{"formula": "amorphous-phase InGaZnO4", "case": "O atom (bonded to 2 In and 1 Ga; 2.79 Å from the defect) at an O vacancy (charge 0; the missing O was bonded to 1 In, 1 Ga and 1 Zn; nearest metals Ga at 1.7 Å, Zn at 1.8 Å, In at 2.4 Å, Zn at 3.2 Å and In at 3.4 Å)", "xc": "HSE06 on r2SCAN geometries", "remark": "such values missed their lab check; a learned potential made the glass", "quadrupole coupling C_Q of ¹⁷O [MHz]": 5.10}